First-principles data

The reaction AsH2C(CH3)3(g) → AsHC(CH3)3* + H* (dissociative adsorption) at two bonded surface atoms (bare Si and bare Si) on otherwise H-saturated Si(110) (1.25 nm² cell) was studied in HSE06-D3(BJ)//r²SCAN+rVV10 with a CCSD(T) cluster correction (remark: r2SCAN+rVV10 missed its lab check on barriers), where its barrier height referenced to the adsorbed state equals 0.73 eV, its apparent barrier referenced to separated reactants equals -0.56 eV and its E_a,rev equals 1.82 eV.
Within ωB97M-V//r²SCAN+rVV10, the reaction O-AlEt2* + NH3 → O-AlEt(NH2)* + C2H6 (co-reactant's ligand exchange; following O-H* + AlEt3 → O-AlEt2* + C2H6; the grafted Al is bonded to one O and one OH of the surface) on α-cristobalite SiO2(101) with 4.9 single silanols per nm² (1.63 nm² cell) (remark: r2SCAN+rVV10 missed its lab check on barriers) is found to have a barrier height referenced to the adsorbed state of 0.95 eV, an apparent barrier referenced to separated reactants of -0.05 eV and a reverse barrier from the adsorbed products of 0.76 eV.